DFT results

Calculations on AlV3Mo6S18 in P63/mmc with r²SCAN yield a D_calc of 4.47 g/cm3, a signed distance to the hull of all other phases (positive above) of 69 meV/atom and a cohesive energy Ec of 4.74 eV atom⁻¹.
With r²SCAN+rVV10, we obtain for La32RuBi15Sb15Te in Pm-3m, #221 a D_calc of 7.09 g/cm3, a cohesive energy Ec of 4.88 eV atom⁻¹ and a DOS(EF) of 0.049 per eV per atom.